ωB97M-V/SMD//B3LYP-D4 run on the third transition state in the aqueous cleavage of the In-O bond of In(OH)2(H2O)-OSi(OH)3 (a cluster model of a silicate of In) by HF, 3 further explicit waters, etchant at 1 mol/L, a path on which the metal first binds the new group; at this point: In-O breaks finished: Wiberg bond index (WBI) for the In-O bond to the departing group = 0.07, IAO net charge q(In) of the central atom = 1.63 e, charge of the departing O atom in the intrinsic atomic orbital basis = -0.90 e
ωB97M-V/SMD//B3LYP-D4 run on second transition state in the aqueous cleavage of the In-O bond of In(OH)2(H2O)-OGa(OH)2(H2O) (a cluster model of an oxide of In, Ga, Zn or Sn, such as IGZO or ITO) by HF2⁻, 3 further explicit waters, etchant at 1 mol/L, a path on which the metal first binds the new group; at this point: In-F forms finished: Wiberg bond index (WBI) for the In-O bond to the departing group = 0.37, IAO net charge q(In) of the central atom = 1.60 e, charge of the departing O atom in the intrinsic atomic orbital basis = -0.88 e, Wiberg bond index of the forming In–F bond = 0.07
ωB97M-V/SMD//B3LYP-D4 run on second transition state in the aqueous cleavage of the In-O bond of In(OH)2(H2O)-OSn(OH)3 (a cluster model of an oxide of In, Ga, Zn or Sn, such as IGZO or ITO) by F⁻, 3 further explicit waters, etchant at 1 mol/L, a path on which the metal first binds the new group; at this point: In-O breaks finished: Wiberg bond index (WBI) for the In-O bond to the departing group = 0.07, IAO net charge q(In) of the central atom = 1.61 e, charge of the departing O atom in the intrinsic atomic orbital basis = -0.88 e
ωB97M-V/SMD//B3LYP-D4 run on the second transition state in the aqueous cleavage of the In-O bond of In(OH)2(H2O)-OIn(OH)2(H2O) (a cluster model of In2O3) by F⁻, 3 further explicit waters, etchant at 1 mol/L, a path on which the metal first binds the new group; at this point: In-O breaks finished: Wiberg bond index (WBI) for the In-O bond to the departing group = 0.09, IAO net charge q(In) of the central atom = 1.60 e, charge of the departing O atom in the intrinsic atomic orbital basis = -0.92 e
ωB97M-V/SMD//B3LYP-D4 run on TS2 (In–O bond cleavage, In2O3 model cluster InF2(H2O)-OIn(OH)2(H2O), aqueous F⁻ etchant), 3 further explicit waters, etchant at 1 mol/L, a path on which the metal first binds the new group; at this point: In-O breaks finished: Wiberg bond index (WBI) for the In-O bond to the departing group = 0.06, IAO net charge q(In) of the central atom = 1.64 e, charge of the departing O atom in the intrinsic atomic orbital basis = -0.94 e
ωB97M-V/SMD//B3LYP-D4 run on third transition state in the aqueous cleavage of the In-O bond of In(OH)2(H2O)-OZn(OH)(H2O)2 (a cluster model of an oxide of In, Ga, Zn or Sn, such as IGZO or ITO) by H2O2 (keeping its O-O bond), 3 further explicit waters, etchant at 1 mol/L, a path on which the metal first binds the new group; at this point: H transfer finished: Wiberg bond index (WBI) for the In-O bond to the departing group = 0.25, IAO net charge q(In) of the central atom = 1.56 e, charge of the departing O atom in the intrinsic atomic orbital basis = -0.86 e
ωB97M-V/SMD//B3LYP-D4 run on second intermediate in In–O bond cleavage of In(OH)2(H2O)-OIn(OH)2(H2O) (In2O3 cluster model) by H2SO4 in water, 3 further explicit waters, etchant at 1 mol/L, its parts already together, a path on which the metal first binds the new group; at this point: with the bond whole and a new group other than water on the metal finished: Wiberg bond index (WBI) for the In-O bond to the departing group = 0.19, IAO net charge q(In) of the central atom = 1.56 e, charge of the departing O atom in the intrinsic atomic orbital basis = -0.72 e
ωB97M-V/SMD//B3LYP-D4 run on second intermediate in the aqueous cleavage of the In-O bond of [In(OH)3-OSi(OH)3]⁻ (a cluster model of a silicate of In) by F⁻, 3 further explicit waters, etchant at 1 mol/L, a path on which the metal first binds the new group; at this point: with the bond whole and a new group other than water on the metal (remark: continuum solvation is poor at so high a charge) finished: Wiberg bond index (WBI) for the In-O bond to the departing group = 0.14, IAO net charge q(In) of the central atom = 1.52 e, charge of the departing O atom in the intrinsic atomic orbital basis = -0.91 e, Wiberg bond order (WBO) of the new indium–fluorine bond = 0.39
ωB97M-V/SMD//B3LYP-D4 run on first intermediate in the aqueous cleavage of the In-O bond of In(OH)2(H2O)-OZn(OH)(H2O)2 (a cluster model of an oxide of In, Ga, Zn or Sn, such as IGZO or ITO) by HCl, 3 further explicit waters, etchant at 1 mol/L, its parts already together, a path on which the metal first binds the new group; at this point: with the bond whole and a new group other than water on the metal finished: Wiberg bond index (WBI) for the In-O bond to the departing group = 0.43, IAO net charge q(In) of the central atom = 1.44 e, charge of the departing O atom in the intrinsic atomic orbital basis = -1.02 e, Wiberg bond order (WBO) of the new indium–chlorine bond = 0.69
ωB97M-V/SMD//B3LYP-D4 run on second transition state in the aqueous cleavage of the In-O bond of [In(OH)3-OSi(OH)3]⁻ (a cluster model of a silicate of In) by HCl, 3 further explicit waters, etchant at 1 mol/L, its parts already together, a path on which the metal first binds the new group; at this point: 2 H transfers finished: Wiberg bond index (WBI) for the In-O bond to the departing group = 0.35, IAO net charge q(In) of the central atom = 1.45 e, charge of the departing O atom in the intrinsic atomic orbital basis = -1.05 e
ωB97M-V/SMD//B3LYP-D4 run on first transition state in the aqueous cleavage of the In-O bond of In(OH)2(H2O)-OIn(OH)2(H2O) (a cluster model of In2O3) by H2O2 (keeping its O-O bond), 3 further explicit waters, etchant at 1 mol/L, a path on which the metal first binds the new group; at this point: In-O forms finished: Wiberg bond index (WBI) for the In-O bond to the departing group = 0.40, IAO net charge q(In) of the central atom = 1.59 e, charge of the departing O atom in the intrinsic atomic orbital basis = -0.90 e, Wiberg bond index of the forming In–O bond = 0.07